orthorhombic La1 Pd1 Si1 Zn2 (Imm2, no. 44) by DFT (r2SCAN) -> ε″ (interband, 3 eV) 9.2, ε″ (interband, 5 eV) 9.1
pseudo-hollandite RbCr5Se8 by hybrid DFT (HSE06) -> calculated direct gap E_g^dir 1.24 eV